Simulation summary

PBEsol on HSE06 geometries predicts that the Ga-Au pair (GaSi–AuSi) in diamond cubic Si (space group Fd-3m) (charge -1, spin 1/2, about Cs symmetry, nucleus: Si with 3 Si at 2.34 to 2.37 Å and 1 Ga at 2.39 Å, 4.49 Å from the atom with the most spin, mean of 2 alike) (remark: the isotropic part lacks core polarization) has an isotropic part of the ²⁹Si hyperfine tensor of -9.15 MHz and an anisotropic ²⁹Si hyperfine constant b (A∥ = a + 2b) of -3.06 MHz. DD-PBE0 on HSE06 geometries gives Mg on Si's site next to P on C's site in 4H-SiC (space group P63mc) (4H polytype, charge 0, spin 1/2, on the quasi-cubic site of C and the quasi-cubic site of Si, about Cs symmetry, nucleus: Si with 3 C at 1.86 to 1.88 Å and 1 P at 2.15 Å, 5.21 Å from the atom with the most spin) (remark: the isotropic part lacks core polarization) an isotropic part of the ²⁹Si hyperfine tensor of -3.33 MHz and an anisotropic ²⁹Si hyperfine constant b (A∥ = a + 2b) of -2.20 MHz.